Simulation summary

According to r²SCAN, CaRuRh$_{2}$Ga$_{4}$ [R$\bar{3}$m] has an ε$_{2}$^inter(3 eV) of 13 and an ε$_{2}$^inter(5 eV) of 5.4.

According to r²SCAN, GaSbO$_{3}$ [Cc] has a gallium 4s occupation number per atom of 0.5, an occupied Ga 4s band center relative to the valence band maximum of -6.71 eV, a gallium 4p occupation number per atom of 0.8, an occupied Ga 4p band center relative to the valence band maximum of -4.48 eV, an antimony 5s occupation number per atom of 1.6 and an occupied Sb 5s band center relative to the valence band maximum of -6.19 eV.